DFT results

[DFT (PBEsol)] wurtzite Al0.75Sc0.25N with 2.08% Mg on the cation sublattice and 2.08% O on the anion sublattice, stress-free, Al35Sc12MgN47O SQS supercell, one configuration: static permittivity perpendicular to c (at fixed strain) = 9.59, static permittivity along c (at fixed strain) = 12.84